Calculated properties

Mg₃Ir₂ZnSi₂ (P3m1), Mn at the Mg position (Mn_Mg) (next to 4 Ir, 4 Mg and 3 Si), 1 of 12 replaced; DFT (PBEsol); density of states within about 0.4 eV of the Fermi level 0.284 states/eV per atom; spin polarisation near the Fermi level 6.98 %; net spin moment of the cell 3.883 μB; largest spin moment on one atom 3.666 μB
Pd7InGe2 (Fmmm), As substituting for Ge, 1 in 6; r²SCAN+SOC; density of states within about 0.4 eV of the Fermi level 0.318 states/eV per atom
Ca₂PtAu (Amm2); r2SCAN meta-GGA; density of states within about 0.4 eV of the Fermi level 0.362 states/eV per atom
Ca2Ni3AlSi4 (P-4m2); r2SCAN meta-GGA; density of states within about 0.4 eV of the Fermi level 0.386 states/eV per atom